Computed values

r2SCAN+rVV10 run on ordered Mg0.4Hg0.2Zn0.4Se in Cmc2_1 finished: net magnetic moment μ = 0.00 Bohr magnetons per atom
G0W0@r2SCAN run on Na3NdBr6 in R3 (remark: 4f levels left out) finished: calculated G0W0 direct quasiparticle gap = 7.36 eV
linear response in r2SCAN run on YSc4O in Cmcm finished: electron-phonon coupling constant = 0.45
Kwant, on bands from HSE06 with spin-orbit coupling run on wurtzite-derived Mg2SbN3 finished: J_peak (forward tunnelling) = -4.6 log₁₀ of A/cm², area-specific tunnel resistance at V = 0 = 2.7 log₁₀ of Ω cm², tunneling current density at 0.3 V reverse bias = -1.55 log₁₀ of A/cm²
r²SCAN run on Ge3Te4 in P1 finished: net magnetic moment μ = 0.00 Bohr magnetons per atom
r2SCAN, for the best-conducting or the mean polarisation run on Ni7As in Fm-3m finished: lowest plasmon energy (best-conducting or mean polarization) = 17.12 eV
r2SCAN+rVV10 run on CuGeAsTe in Pca2_1 finished: net magnetic moment μ = 0.00 Bohr magnetons per atom
r2SCAN+rVV10 run on Sr3ThSe7 in Imm2 finished: net magnetic moment μ = 0.00 Bohr magnetons per atom